a single tungsten adatom on Al(111) whose surface layer is a quarter Cu was studied in PBEsol (remark: not checked against measurements; a lower site may have been missed; the adatom is metastable, as it's lower once it enters or rearranges the surface; it may sink or react before it hops; the added element's arrangement is assumed), where its exchange diffusion barrier with a surface atom equals 0.072 eV.

Within rev-vdW-DF2, the CH3/RhAl(110) adsorption system (Al/Rh-terminated, 5.9 Al(CH3)/nm² preadsorbed) (simulation cell of 1.01 nm² in the surface plane) (remark: the layer rearranges into a higher form than its reference, and a lower one may exist) is found to have a minimum bond length from adsorbed-species carbon to surface rhodium of 2.18 angstrom and a C-H bond length of the adsorbed species of 1.10 angstrom.